Na3LaCl6 (R-3), (11-20) surface, 14.0 Å film / HSE / computed band gap 5.78 eV
Co2AsTe2 (No. 194), atomically thin sheet, 4-layer slab / HSE03 / computed band gap 0.00 eV